Simulation summary

At the DD-PBE0 on HSE06 geometries level, Ir at an interstitial site in diamond cubic silicon (charge 0, spin 1/2, about Cs symmetry, nucleus: Si with 4 Si at 2.35 to 2.36 Å, 8.12 Å from the atom with the most spin, mean of 2 alike) (remark: the isotropic part lacks core polarization) shows a ²⁹Si isotropic hyperfine coupling constant of -12.6 MHz and a ²⁹Si dipolar hyperfine coupling T (A∥ = a_iso + 2T) of -1.46 MHz.
At the r2SCAN on HSE06 geometries level, a silicon–carbon divacancy in β-silicon carbide (3C polytype, charge +1, spin 3/2, about C3v symmetry, nucleus: Si with 4 C at 1.85 to 1.89 Å, 1.85 Å from the atom with the most spin, mean of 3 alike) (remark: a state with opposed spins is lower; not HSE06's ground state; the isotropic part lacks core polarization) shows a ²⁹Si isotropic hyperfine coupling constant of 11.1 MHz and a ²⁹Si dipolar hyperfine coupling T (A∥ = a_iso + 2T) of 0.07 MHz.
According to DD-PBE0 on HSE06 geometries, a substitutional C impurity at the Si site in alpha-quartz silicon dioxide (charge +1, spin 1/2, about C1 symmetry, nucleus: Si with 4 O at 1.61 to 1.62 Å, 4.18 Å from the atom with the most spin) (remark: the isotropic part lacks core polarization) has a ²⁹Si isotropic hyperfine coupling constant of 1.07 MHz and a ²⁹Si dipolar hyperfine coupling T (A∥ = a_iso + 2T) of -0.17 MHz.